A K_Si center in beta-silicon nitride (charge -3, K relaxed off the site, like an interstitial beside a vacancy, no free-carrier scattering, averaged over directions) was studied in r2SCAN + T-matrix and Boltzmann transport (remark: this method missed its lab check on dopants that give free carriers; the defect's scattering is probably a little low; this method makes the pure crystal's conductivity far too high; rough, as a distortion around the defect is nearly unstable), where its phononic thermal conductivity at 300 K with 1 × 10¹⁷ defects per cubic centimeter equals 204 W/mK, its κ_lat(300 K) at a defect concentration of 1×10¹⁸ cm⁻³ equals 199 W/mK, its phononic thermal conductivity at 300 K with 1 × 10¹⁹ defects per cubic centimetre equals 162 W/mK and its phononic thermal conductivity at 300 K with 1 × 10²⁰ defects per cubic centimeter equals 77.4 W/mK.

Within harmonic transition-state theory on RPBE//rev-vdW-DF2, the surface reaction MoO2Cl2* + SiI3* → MoO2Cl* + SiClI3* on the Si-terminated (10-11) surface of hexagonal MoSi2 (remark: a lower path, on which other bonds change too, may exist) is found to have a log10 of the reverse rate constant in s⁻¹ at 300 °C, per site at unit coverages of 0.2.

Within r2SCAN + one-dimensional multiphonon theory with HSE06 coupling, interstitial N in C [Fd-3m] (net spin 0 μB at charge +1 and 1 μB at charge 0) (remark: such values missed their lab check badly, and real capture can be far faster) is found to have a σp (direct multiphonon, 300 K, q = 0) of 3.2e-15 cm².

Within r2SCAN, a Sc_B center in cubic boron nitride is found to have an unpaired electron count at charge +1 of 1 and an unpaired electron count at charge 0 of 0.0.

An O atom (bonded to 2 In and 1 Ga at 1.84 to 2.32 Å) in amorphous indium-gallium oxide (2:1 In:Ga) (defect-free, quenched sample 5) was studied in r2SCAN (remark: such values missed their lab check; a learned potential made the glass), where its NQCC C_Q for ¹⁷O equals 3.66 MHz and its EFG asymmetry parameter η equals 0.89.

an O vacancy with added NH near the a-HfO2/a-In2O3 interface (0.0 Å into the amorphous HfO2 from interface 1) was studied in HSE06 (remark: one site in one model; the passivant doesn't stay bonded at the defect; the defect moves or rebonds away from this site; its depth differs with its charge), where its net spin magnetic moment in charge state +5 equals 1 μB and its Hirshfeld spin moment of the N atom carrying the most spin, charge state +5 equals 0.51 μB.

Within LAK on r2SCAN geometries, a Zn atom (neighbours O at 1.83, 1.95 and 1.95 Å; nearest metal Zn at 2.76 Å; 3.89 Å from the defect) at an O vacancy (charge +2; the missing O was bonded to 2 Ga and 1 Zn; nearest metals Zn at 2.3 Å, Ga at 2.9 Å, Ga at 2.9 Å, Zn at 3.0 Å and Zn at 3.2 Å) in amorphous gallium-zinc oxide (1:5 Ga:Zn) (remark: such values missed their lab check; a learned potential made the glass; includes a lasting rearrangement of the glass) is found to have a nuclear quadrupole coupling constant C_Q of ⁶⁷Zn of 52.9 MHz and an EFG asymmetry parameter η of 0.53.

The Mo-H pair (Mo on Al's site and interstitial H) in Al [Fm-3m] (108-site supercell, 3.40 Å apart, sharing 2 host neighbours, H beside 4 Al) was studied in PBEsol on rescaled r2SCAN geometries (remark: not checked against measurements), where its binding energy of the complex (positive if association is favoured) equals 0.079 eV.

the gas-phase dissociation Ti(OMe)4(OMe2)⁺ → Ti(OMe)3(OMe2) + OCH3⁺ (rearranged) was studied in ωB97M-V//ωB97X-D3(BJ) (remark: not checked against measurements), where its dissociation energy at 0 K equals 2.79 eV.

gaseous BMe2(OPh) (name: dimethyl(phenoxy)borane) was studied in ωB97M-V//ωB97X-D3(BJ), where its change in cation energy upon geometry optimization from the neutral structure equals -0.47 eV.

Within HSE06 at r2SCAN's lattice, a C_O-Ga_In pair in bixbyite indium(III) oxide [Ia-3] (charge +4, C1 symmetry, local vibrational mode: the 3rd highest of 3 found about its light atoms, mainly a stretch of Ga-C) (remark: its lab check passed, but had no case like this; the defect has a further local mode, which wasn't calculated) is found to have a wave number within the harmonic approximation of 818 cm-1.

A B_Ga-O_As pair in gallium arsenide (charge -1, Cs symmetry, local vibrational mode: the 3rd highest of 4) was studied in r2SCAN, where its wave number within the harmonic approximation equals 453 cm-1, its harmonic wavenumber for a supercell of 64 lattice sites with single-k-point sampling equals 454 cm-1, its ω_harm (defect B: ¹¹B → ¹⁰B) equals 464 cm-1 and its harmonic frequency ω with the defect oxygen atom labeled as ¹⁸O instead of ¹⁶O equals 442 cm-1.

The reaction Si-H* + AlMe3 → Si-AlMe2* + CH4 (ligand exchange on a hydrogen-ended surface) on 4H-SiC(0001) with every top-layer Si capped by one H (0.98 nm² cell) was studied in HSE06-D3(BJ)//r2SCAN+rVV10 with a ωB97M-V cluster correction (remark: not checked against measurements; on the hexagonally stacked one of this polytype's two terraces), where its ΔE_ads of the pre-reaction complex (negative when bound) equals -0.50 eV, its E_rxn (non-interacting reactants to non-interacting products) equals -0.30 eV, its pre-desorption reaction energy E_rxn (vs. separated reactants) equals -0.47 eV and its ΔE_des (gaseous product) equals 0.16 eV.

H adsorbed on free-standing single-layer WSi2N4 was studied in dielectric-dependent range-separated hybrid r2SCAN (remark: one charge is never the lowest in HSE06 (negative U); such values missed their lab check), where its (+1/0) level relative to the valence band maximum equals 1.72 eV, its (+1/0) level's depth below the conduction band minimum equals 1.54 eV, its ε(+1/0) vs. vacuum equals -4.07 eV, its (0/−1) level relative to the valence band maximum equals 1.09 eV, its (0/−1) level's depth below the conduction band minimum equals 2.17 eV and its ε(0/-1) vs. vacuum equals -4.70 eV.

An O atom (bonded to 1 In and 3 Ga; 3.37 Å from the defect) at an O vacancy holding one H (charge -1; as H on metal; the missing O was bonded to 1 In, 2 Ga and 1 Zn; nearest metals In at 1.6 Å, Ga at 2.0 Å, Ga at 2.1 Å, Zn at 2.7 Å and Ga at 3.5 Å) in a-In–Ga–Zn–O with cation ratio In:Ga:Zn = 2:3:1 was studied in HSE06 on r2SCAN geometries (remark: such values missed their lab check; a learned potential made the glass; it may ionize in a larger cell; metals trap two of the electrons, and in HSE06 such forms are almost never as stable as charge +1; the sign means little, as η is near 1), where its NQCC C_Q for ¹⁷O equals -2.25 MHz.

Within HSE06 on r2SCAN geometries, a Ga atom (neighbours O at 1.75, 1.81, 1.96 and 2.07 Å; nearest metal Ga at 3.02 Å; 2.22 Å from the defect) at an O vacancy (charge +2; the missing O was bonded to 2 Ga and 2 Zn; nearest metals Ga at 2.2 Å, Ga at 2.4 Å, Zn at 2.5 Å, Zn at 2.8 Å and Ga at 3.4 Å) in amorphous Ga-Zn oxide (Ga:Zn = 5:1) (remark: such values missed their lab check; a learned potential made the glass) is found to have a ⁷¹Ga C_Q of -45.0 MHz and an EFG asymmetry parameter η of 0.78.

A Pt_Sn center in tetragonal zinc orthostannate [P4_122] was studied in HSE06 (remark: spin-orbit coupling matters here, and is left out; less sure for a partly filled d or f shell; the carriers may be the host's own; a charge may not be stable; the host's gap may be too narrow), where its (+1/0) level relative to the valence band maximum equals 0.63 eV and its (+1/0) level's depth below the conduction band minimum equals 2.68 eV.

The recoil ejection of N from the surface of AlN(0001) fully capped at the top Al atoms by OH (three in four) and H2O (one in four) (kick along the outward normal to the N atom, which has 4 N-Al bonds to the surface and lies 2.87 Å below the highest atom, 1.00 nm² cell at 0 K, one trajectory after a recoil of 16.32 eV) was studied in r2SCAN molecular dynamics, where its backward pull on the N atom 3.66 fs into the trajectory equals 5.03 eV/Å, its backward pull on the N atom 7.65 fs into the trajectory equals 7.24 eV/Å, its backward pull on the N atom 11.51 fs into the trajectory equals 10.55 eV/Å, its backward pull on the N atom 17.58 fs into the trajectory equals 3.93 eV/Å, its backward pull on the N atom 25.24 fs into the trajectory equals 1.54 eV/Å and its backward pull on the N atom 33.28 fs into the trajectory equals 1.07 eV/Å.

orthorhombic CoYGe2 [Cmcm] ((011) top surface, current along [100], single crystal with fully diffuse surfaces) was studied in r2SCAN + a Boltzmann size-effect model (remark: not checked against measurements; its bulk resistivity comes from a calculation that missed its lab check), where its square-wire resistivity at 295 K and 5 nm linewidth equals 39.2 uOhm cm, its square-wire resistivity at 295 K and 10 nm linewidth equals 27.6 uOhm cm and its square-wire resistivity at 295 K and 20 nm linewidth equals 22.0 uOhm cm.

Within r2SCAN, an O atom (bonded to 3 In and 1 Zn at 1.94 to 2.28 Å) in amorphous indium-zinc oxide (1:2 In:Zn) (defect-free, quenched sample 5) (remark: such values missed their lab check; a learned potential made the glass) is found to have a NQCC C_Q for ¹⁷O of -2.99 MHz and an EFG asymmetry parameter η of 0.77.

Within B2GP-PLYP-D3(BJ)//ωB97X-D3(BJ), the gas-phase dissociative electron attachment e⁻ + Ni(OH)(dmap) → Ni(OH)⁻ + dmap (dmap: 1-dimethylamino-2-propoxo) (remark: not checked against measurements; a ground state's spin is unsure) is found to have a thermochemical threshold Eth(0 K) of 3.88 eV.

Within ωB97M-V/SMD//B3LYP-D4, the first transition state in the aqueous cleavage of the Hf-O bond of Hf(OH)3-OTi(OH)3 (a cluster model of doped or mixed HfO2) by HF with H3O⁺ (3 further explicit waters, etchant at 1 mol/L, its parts already together, a path on which the metal first binds the new group; at this point: Hf-F forms) is found to have a Wiberg bond order between the central Hf and the leaving O of 0.60.

The reaction Hf* + 4 F* + 4 SiH4(g) → Hf vacancy + HfH4(g) + 4 SiH3F(g) at a top Hf atom (originally bonded to 6 F; already out on the surface, 6.3 Å from its lattice site) on fluorinated (-111) surface of monoclinic HfO2 with 18.3 F atoms per nm² (in a rebuilt form of the surface, 1.31 nm² cell) was studied in HSE06-D3(BJ)//r2SCAN+rVV10 (remark: r2SCAN+rVV10 missed its lab check on which materials etch; the last uptake includes an O atom's return to its site; the surface has many rebuilt forms, and lower ones may exist; the surface is metastable, as it has a lower form), where its overall reaction energy, normalised to the number of atoms removed equals 7.28 eV.

Within DD-r2SCAN, a F_O-Y_Hf pair in ferroelectric orthorhombic hafnia (in its lowest form at each charge) (remark: the supercell may bias an open shell's anisotropy; not checked against measurements) is found to have a lowest of the three principal elastic dipole components, charge +1, Fermi level pinned to the VBM (positive = lattice dilation) of 5.3 eV, a middle principal elastic dipole moment at charge +1, Fermi level at VBM (sign convention: positive expands the crystal) of 10.6 eV and a highest principal component of the elastic dipole tensor, P_max (charge state +1, Fermi level at the valence band maximum, positive for expansion of the host) of 16.0 eV.

Within HISS, Hf on Ga's site in zinc-blende GaP [F-43m] (net spin 0 μB at charge +1 and 1 μB at charge 0) is found to have a generalised configuration coordinate offset ΔQ between the +1 and 0 charge states of 1.10 amu^½ Å and a maximum ionic displacement between the +1 and 0 charge states of 0.04 Å.

HCOOH* → CHOH* + O* on Mo(321) precovered with 1.2 C6H6/nm² (1.67 nm² cell) was studied in harmonic transition-state theory on r2SCAN+rVV10//rev-vdW-DF2 (remark: the same calculation in rev-vdW-DF2 missed its lab check on clean surfaces' barriers; any barrier to entering the layer is left out), where its common logarithm of the reaction probability per surface collision from the gas phase at 300 °C, layer blocking not included equals 0.0.

Within HSE06 ΔSCF on r2SCAN+rVV10 geometries, a surface Mg atom (bonded to 5 O; 1.1 Å below the adsorbate-free surface's top heavy atom) beside intact adsorbed SiH2Cl2 on (111) facet of MgO, hydroxylated to 13.1 bridging OH per nm² (coverage 1.09 per nm²) (remark: its lab check passed, but had no case like this; at best metastable, as a reacted form is lower; a bond of the surface opens) is found to have an EB(Mg 2p3/2) − EB(substrate Mg 2p3/2) of 0.39 eV.

Within r2SCAN, bulk AlP (F-43m) in which 1.56% of the aluminum sites are occupied by silicon (impurity density 3.8×10²⁰ cm⁻³) (periodic array of neutral dopants, at the undoped r2SCAN lattice, site symmetry -43m) (remark: not checked against measurements) is found to have an average bond length around Si of 2.293 Å, a Si displacement from the substitutional site of 0.00 Å and a mean bond distance between the atom to be replaced and its first neighbours in the perfect host crystal of 2.372 Å.

Within r2SCAN ΔSCF, a Ga atom (neighbours O at 1.90, 1.92, 2.06 and 2.12 Å; H at 1.60 Å; nearest metal Zn at 2.86 Å; 1.6 Å from the defect) at interstitial H (charge -1; as H on metal; nearest metals Ga at 1.6 Å, In at 2.1 Å, Zn at 2.9 Å, Zn at 3.4 Å and Zn at 3.4 Å) in a-In–Ga–Zn–O with cation ratio In:Ga:Zn = 1:2:1 (remark: not checked against measurements; a learned potential made the glass; usually not the lowest form at this charge; includes a lasting rearrangement of the glass; without the cell's charged background, about 0.2 eV higher per unit of positive charge) is found to have a Ga 2p chemical shift in binding energy, referenced to the average of all Ga sites in the defect-free film of 0.08 eV.

the aqueous cleavage of the Al-O bond of [Al(OH)3-OSi(OH)3]⁻ (a cluster model of a silicate of Al) by H2O2 (keeping its O-O bond) (3 further explicit waters, etchant at 1 mol/L, a path on which the metal first binds the new group) was studied in PBE0-D3(BJ)/SMD//B3LYP-D4 (remark: this method missed its lab check; includes the metal's uptake of water; the metal may hold too few waters; forms with a further bridge, which can be much lower, were left out), where its Gibbs free energy of the first transition state (Al-O bond formation and H transfer) relative to the separated reactants at 25 °C equals 50.7 kJ mol⁻¹.

A surface Zn atom (bonded to 3 O, and to Cl of the adsorbate; 1.4 Å below the adsorbate-free surface's top heavy atom) beside reacted Cl2 (split into Cl (on Zn) and Cl (on O and Zn)) on ZnO(0001) (wurtzite, hydroxylated, 5.6 bridging OH/nm²) (coverage 0.92 per nm²) was studied in r2SCAN ΔSCF on r2SCAN+rVV10 geometries (remark: its lab check passed, but had no case like this; the slab has an unscreened polarization field; other products may be lower), where its relaxation contribution to the Zn 2p3/2 chemical shift with respect to the substrate peak equals 0.07 eV.

Within r2SCAN+rVV10, Ba-doped polar orthorhombic Hf0.5Zr0.5O2 (Pca2₁) with Ba on 3.12% of cation sites and charge-compensating vacancies on 1.56% of O sites ((111) film at +3% biaxial strain, one quasi-random Zr16Hf15BaO63 cell, uniform polarization reversal with the polar and spacer layers swapping roles) is found to have a cell volume per cation at the saddle point of 36.22 Å3 and a computed Eg (at the transition state) of 4.34 eV.